Simulation summary

According to DFT (PBEsol), thorium(IV) silicate (space group I41/amd, tetragonal) has a VRH shear modulus G of 59.79 GPa, a Hill Young's modulus EH of 161.1 GPa, a single-crystal elastic constant C11 of 315.1 GPa, a single-crystal elastic constant C12 of 50.67 GPa, a single-crystal elastic constant C13 of 123.6 GPa and a single-crystal elastic constant C33 of 390.5 GPa.